Computed values

tetragonal NbPd2Al3(101) [P4/mmm], 11.3 Å film by MS-PBEl (remark: doubtful) => near-Fermi-level density of states (DOS, window half-width ≈ 0.2 eV) 0.436 states/eV per atom
monoclinic Zr2SeTe3 [Pm], ultrathin sheet, 1 layer by DFT (r2SCAN) => near-Fermi-level density of states (DOS, window half-width ≈ 0.2 eV) 0.180 states/eV per atom
Zr2Ir6B [Fm-3m] by hybrid DFT (HSE06) => near-Fermi-level density of states (DOS, window half-width ≈ 0.2 eV) 0.295 states/eV per atom
tetragonal Ta5Mn4Rh(101) [P4/mmm], 11.8 Å film by r2SCAN+rVV10 => near-Fermi-level density of states (DOS, window half-width ≈ 0.2 eV) 0.574 states/eV per atom, spin polarization ratio near the Fermi energy -2.57 %, maximum atom-resolved spin moment 4.081 μB
SrNiSiN [P4/nmm], (100) surface, 7.5 Å film by DFT (r2SCAN) => near-Fermi-level density of states (DOS, window half-width ≈ 0.2 eV) 0.237 states/eV per atom
monoclinic ZrNb2Te6 [C2/m] by rVV10 => near-Fermi-level density of states (DOS, window half-width ≈ 0.2 eV) 0.566 states/eV per atom, arithmetic mean of the Voigt and Reuss shear moduli 22.25 GPa, E_Hill 55.38 GPa, Poisson's ratio (Voigt–Reuss–Hill average) 0.244
tetragonal CoPtNi2(110) [P4mm], 7.4 Å film by DFT (r2SCAN) => near-Fermi-level density of states (DOS, window half-width ≈ 0.2 eV) 1.094 states/eV per atom, spin polarization ratio near the Fermi energy -63.54 %, maximum atom-resolved spin moment 2.163 μB
monoclinic NiAuZn3 [P21/m] by hybrid DFT (HSE06) => near-Fermi-level density of states (DOS, window half-width ≈ 0.2 eV) 0.214 states/eV per atom
tetragonal YCo2Ga2 [P4/nmm] by hybrid DFT (HSE06) => near-Fermi-level density of states (DOS, window half-width ≈ 0.2 eV) 0.437 states/eV per atom
monoclinic Fe2Ir [C2/m] by hybrid DFT (HSE06) => near-Fermi-level density of states (DOS, window half-width ≈ 0.2 eV) 0.363 states/eV per atom, spin polarization ratio near the Fermi energy -24.36 %, maximum atom-resolved spin moment 3.310 μB
monoclinic Sc2CuGe2(010) [C2/m], 6.0 Å film by DFT (PBEsol) => near-Fermi-level density of states (DOS, window half-width ≈ 0.2 eV) 0.692 states/eV per atom
Hf4CN [Cmmm], (010) surface, 7.5 Å film by DFT (LDA) => near-Fermi-level density of states (DOS, window half-width ≈ 0.2 eV) 0.847 states/eV per atom
FeAlGe [P4/nmm] by DFT (r2SCAN) => near-Fermi-level density of states (DOS, window half-width ≈ 0.2 eV) 0.525 states/eV per atom
cubic Mn2As (dimanganese arsenide) [F-43m], (110) surface, 5.8 Å film by DFT (LDA) (remark: doubtful) => near-Fermi-level density of states (DOS, window half-width ≈ 0.2 eV) 0.876 states/eV per atom, spin polarization ratio near the Fermi energy 21.41 %, maximum atom-resolved spin moment 2.606 μB
KAgF5, (100)-oriented film, about 13 Å thick (on the ordered crystal's own axes) by DFT (LDA) => near-Fermi-level density of states (DOS, window half-width ≈ 0.2 eV) 0.078 states/eV per atom
tetragonal Mn2AlSi(100) [I4/mmm], 7.5 Å film by DFT (r2SCAN) => near-Fermi-level density of states (DOS, window half-width ≈ 0.2 eV) 0.336 states/eV per atom, spin polarization ratio near the Fermi energy -32.09 %, maximum atom-resolved spin moment 3.573 μB
trigonal VWTaC3(11-20) [P3m1], 6.1 Å film by DFT (r2SCAN) => near-Fermi-level density of states (DOS, window half-width ≈ 0.2 eV) 0.437 states/eV per atom
NbNiAs [Pnma], (001) surface, 3.6 Å film by DFT (r2SCAN) => near-Fermi-level density of states (DOS, window half-width ≈ 0.2 eV) 1.013 states/eV per atom
cubic VRuCoGa [F-43m] by DFT (r2SCAN) => near-Fermi-level density of states (DOS, window half-width ≈ 0.2 eV) 0.580 states/eV per atom, ⟨vF⟩ 2.459 10⁵ m/s, spin polarization ratio near the Fermi energy 91.65 %, maximum atom-resolved spin moment 1.150 μB
orthorhombic NbCoB2(010) [Pnma], 7.9 Å film by DFT (r2SCAN) => near-Fermi-level density of states (DOS, window half-width ≈ 0.2 eV) 0.527 states/eV per atom
tetragonal MgAu2Bi(110) [P4/mmm], 12.1 Å film by DFT (r2SCAN) (remark: doubtful) => near-Fermi-level density of states (DOS, window half-width ≈ 0.2 eV) 0.305 states/eV per atom
monoclinic SrPt2InSb(010) [P21/m], 6.8 Å film by DFT (PBEsol) => near-Fermi-level density of states (DOS, window half-width ≈ 0.2 eV) 0.632 states/eV per atom
tetragonal MnCo5Ga2(100) [I4/mmm], 8.0 Å film by HISS => near-Fermi-level density of states (DOS, window half-width ≈ 0.2 eV) 0.236 states/eV per atom, spin polarization ratio near the Fermi energy 15.68 %, maximum atom-resolved spin moment 4.210 μB
monoclinic Sc2Zr3C4(001) [C2/m], 14.1 Å film by hybrid DFT (HSE06) => near-Fermi-level density of states (DOS, window half-width ≈ 0.2 eV) 0.389 states/eV per atom
cubic ZrNi2Sn(110) [Fm-3m], 6.6 Å film by DFT (LDA) => near-Fermi-level density of states (DOS, window half-width ≈ 0.2 eV) 0.879 states/eV per atom
orthorhombic Ni3Cu2Al5(100) [Cmmm], 6.1 Å film by DFT (PBEsol) => near-Fermi-level density of states (DOS, window half-width ≈ 0.2 eV) 0.456 states/eV per atom
tetragonal Ti2Ni2Sn(100) [P42/mnm], 10.1 Å film by DFT (PBEsol) => near-Fermi-level density of states (DOS, window half-width ≈ 0.2 eV) 0.803 states/eV per atom
orthorhombic Ba2TaAs3(100) [Cmcm], 6.4 Å film by SG4 (remark: doubtful) => near-Fermi-level density of states (DOS, window half-width ≈ 0.2 eV) 0.353 states/eV per atom
SrRhNiGa2 [I-4m2], (100) surface, 6.2 Å film by vdW-DF3-opt2 => near-Fermi-level density of states (DOS, window half-width ≈ 0.2 eV) 0.563 states/eV per atom
trigonal HfWN(11-20) [P3m1], 6.2 Å film by HSE12s+SOC => near-Fermi-level density of states (DOS, window half-width ≈ 0.2 eV) 0.325 states/eV per atom
tetragonal Hf4TiN5(110) [I4/m], 5.0 Å film by DFT (r2SCAN) => near-Fermi-level density of states (DOS, window half-width ≈ 0.2 eV) 0.436 states/eV per atom
tetragonal Ti3Nb2Ru5(101) [P4/mmm], 12.0 Å film by hybrid DFT (HSE06) => near-Fermi-level density of states (DOS, window half-width ≈ 0.2 eV) 0.227 states/eV per atom